Calculated properties

[r2SCAN linear response, mean field] V2NbO6 (space group P42/mnm, #136), transition: Curie: mean-field Curie temperature by linear response = 480 K
[PBE linear response, mean field] hexagonal MnAs, transition: Curie: mean-field Curie temperature by linear response = 733 K
[PBE linear response, mean field] GaMnPt2 (space group I4/mmm, #139), transition: Curie: mean-field Curie temperature by linear response = 506 K
[PBE+U linear response, mean field] Ac2MnFeO6 (space group P-1), transition: Curie: mean-field Curie temperature by linear response = 589 K
[r2SCAN linear response] PdCoLiF6 (space group Cmmm, #65), transition: Curie: mean-field Curie temperature by linear response = 408 K, magnon bandwidth by linear response = 126 meV, spin-wave stiffness by linear response = 293 meV Å²
[r2SCAN+U linear response] NiPmO3 (space group Pnma, #62), transition: Curie: mean-field Curie temperature by linear response = 767 K, Curie-Weiss temperature by linear response = 562 K, magnon bandwidth by linear response = 906 meV, spin-wave stiffness by linear response = 642 meV Å²
[PBE linear response, mean field] Ga2Ir3Fe3 (space group P-4m2, #115), transition: Curie: mean-field Curie temperature by linear response = 1347 K
[PBE+U linear response, mean field] MnNbO4 (space group I41md), transition: Curie: mean-field Curie temperature by linear response = 193 K